DFT results

At the r2SCAN+rVV10 level, Ra₂DyBiO₆ (space group Fm3̄m) shows a formation energy from the elements of -2.70 eV per atom.
According to PBE, Na3CrO7 (space group Cmm2) has a formation energy from the elements of -1.37 eV per atom.
At the r2SCAN level, Na₂LiSn₂ (space group I4₁/a) shows a formation energy from the elements of -0.22 eV per atom.
At the r2SCAN level, Ba₂Ga₃PbH₃ (space group P3m1) shows a formation energy from the elements of -0.55 eV per atom.
At the r2SCAN+rVV10 level, InSn2I4Cl (space group Fmm2) shows a formation energy from the elements of -0.62 eV per atom.
According to r2SCAN, LaCo₂ (space group P6/mmm) has a formation energy from the elements of 0.01 eV per atom.
At the r2SCAN level, Ti₃ZnGa₆ (space group Cmmm) shows a formation energy from the elements of -0.45 eV per atom.
At the PBE level, Tm₄NiGe₃ (space group Cm) shows a formation energy from the elements of -0.74 eV per atom.
At the r2SCAN level, SrCu₂ (space group P6/mmm) shows a formation energy from the elements of -0.03 eV per atom.
According to r2SCAN, Ti₂Tc (space group I4/mmm) has a formation energy from the elements of -0.40 eV per atom.
According to r2SCAN+rVV10, Rb2SCl6 (space group Fm-3m) has a formation energy from the elements of -1.28 eV per atom.
According to PBE, Ir₂FeGa (space group Fm3̄m) has a formation energy from the elements of -0.21 eV per atom.
According to r2SCAN, Pd2ScO4 (space group I41/a) has a formation energy from the elements of -1.72 eV per atom.
According to r2SCAN+rVV10, KSbS₃ (space group Pc) has a formation energy from the elements of -0.57 eV per atom.
According to HSE06, YSn₂IF₆ (space group R3̄m) has a formation energy from the elements of -2.83 eV per atom.
When NaCrO2 (R-3m) is measured, the formation enthalpy is -208.9 kcal/mol (298 K). According to PBE, NaCrO2 (space group P63mc) has a formation energy from the elements of -1.88 eV per atom.